Simulation summary

Calculations on the unimolecular decomposition GaHCl⁻ → H⁻ + GaCl in vacuum with ωB97M-V//ωB97X-D3(BJ) (remark: not checked against measurements) yield an energy of dissociation at 0 K of 2.14 eV.
Calculations on a Ga atom (neighbours O at 1.79, 1.84, 1.87 and 1.87 Å; nearest metal Ga at 3.08 Å; 2.82 Å from the defect) at interstitial H (charge +1; as a hydroxyl; nearest metals Ga at 2.4 Å, In at 2.6 Å, Zn at 2.6 Å, Ga at 2.8 Å and In at 3.1 Å) in amorphous indium gallium zinc oxide with an atomic ratio of In:Ga:Zn = 3:2:1 with r²SCAN ΔSCF (remark: not checked against measurements; a learned potential made the glass; without the cell's charged background, about 0.2 eV higher per unit of positive charge) yield a Ga 2p XPS binding energy shift vs. the mean over Ga atoms in the defect-free film of -0.35 eV.
With r²SCAN + defect scattering theory, we obtain for off-center N on Si's site in TaSi2 (P6222) (remark: not checked against measurements) a direction-averaged residual resistivity per atomic percent in the dilute limit of 68.6 μΩ cm per at.%, a dρ_0,a/dc (c → 0) of 72.0 μΩ cm per at.% and a residual resistivity increase per at.% of defects along [001], dilute limit of 61.7 μΩ cm per at.%.
Calculations on an O vacancy near the interface of Al2O3 on GaN(0001) (4.8 Å into the amorphous Al2O3 from interface 1, the Ga face, (0001), of GaN against Al2O3, at a site bonded to 3 Al) with HSE06 (remark: one site in one model; shallow levels aren't counted; a lower structure may be missing) yield a preferred charge state in the p-type limit (Fermi level at the GaN VBM) of 2 e and a lowest-energy charge state with the Fermi level at the GaN CBM of 0.00 e.
Calculations on a vacuum-separated ZrO2 (010) slab containing 6 cation planes and constructed from the non-centrosymmetric orthorhombic structure (space group Pca2_1) (polar axis along c, under +3% biaxial strain, clean surfaces) with one-shot HSE06 on r²SCAN+rVV10 orbitals and geometries (remark: not checked against measurements; it may have no barrier to the lower form; only metastable) yield a surface energy (mean of both faces, relative to the equally strained crystal) of 1.62 J/m2 and a ΔE vs. unstrained bulk m-phase (P21/c) of 609.1 meV per cation.
With r²SCAN+rVV10, we obtain for the band of the N-C stretch of CH2 bonded to C and N (mixed with the rock of CH3 bonded to C; C-C stretch of CH3 bonded to C; one mode per cell) at the reacting site after the step O-H* + Hf(NEtMe)4 → O-Hf(NEtMe)3* + HNEtMe on a-SiO2 (4.1 OH/nm²) (1.5 nm² supercell) (remark: one small patch, and a learned potential made the glass; the product may have lower forms) a bond length averaged over the stretching bonds of 1.463 angstrom, a longitudinal interatomic force constant (Cartesian IFC) of the bond of 17.7 eV/Å² and a proportion of the band due to the named motion of 22 %.
Calculations on tetragonal (P42/nmc) Hf0.5Zr0.5O2 with Y on 3.12% of the cation sites and H on 1.56% of the anion sites (stress-free, one quasi-random Zr16Hf15YO63H cell) with r²SCAN+rVV10 (remark: not checked against measurements) yield a Hill average of the bulk modulus, KH of 197 GPa and a GH of 72 GPa.
Calculations on Mo(C6H6)(CO)3* → Mo(CO)3* + C6H6* on Mo(110) precovered with 11.4 O atoms/nm² (1.75 nm² surface supercell) with rev-vdW-DF2 (remark: this method missed its lab check on clean surfaces' barriers; the layer rearranges into a higher form than its reference, and a lower one may exist; the layer has a lower arrangement that the search missed; the surface itself rearranges; only an estimate, as no saddle converged) yield a barrier height from the adsorbed reactant to the transition state of 2.55 eV and a reverse activation energy relative to the separately adsorbed products of 2.21 eV.